Computed values

At the HSE06-D3(BJ)//r²SCAN+rVV10 level, the etch step F2(g) → 2 F (each on 1 Si) (F2 breaking its F-F bond) on p(2×2) buckled-dimer reconstruction of clean Si(100) (cell area 1.18 nm²) (remark: not checked against measurements) shows an E_rxn (product minus isolated reactants) of -9.39 eV.

At the PBE0-D3(BJ) level, the gas-phase reaction TaH2 → TaH + H (remark: not checked against measurements; spin-orbit coupling is treated only roughly; a ground state's spin is unsure) shows a bond dissociation energy at 298 K (as an enthalpy) of 308.9 kJ mol⁻¹ and a reaction entropy ΔSr (298 K, 1 bar) of 87 J/(mol K).

At the RPBE//r²SCAN+rVV10 level, the etch step *WO2 + *Cl → WO2Cl(g) (the W is an adatom, and takes Cl from the terrace) on W(110) + 0.9 Cl nm⁻² (terrace) (1.13 nm² supercell) (remark: not checked against measurements; a higher saddle may lie on the way; the open-shell product is less sure) shows an overall activation barrier including product desorption (maximum energy increase from any state to a subsequent one) of 4.28 eV.

At the ωB97X-D3(BJ) level, gaseous RhHCl2⁻ (doublet, anion of: dichlorohydridorhodium) shows a zero-point vibrational energy (ZPVE) of 0.229 eV.